Simulation summary

HSE06 on r2SCAN geometries run on non-crystalline In-Zn oxide of metal composition In:Zn = 1:5, O atom (bonded to 1 In and 2 Zn; 2.54 Å from the defect) at interstitial H (charge -1; as H on metal; nearest metals In at 1.8 Å, Zn at 1.8 Å, Zn at 2.8 Å, Zn at 2.9 Å and Zn at 3.0 Å) (remark: such values missed their lab check; a learned potential made the glass; usually not the lowest form at this charge) finished: ¹⁷O C_Q = 3.15 MHz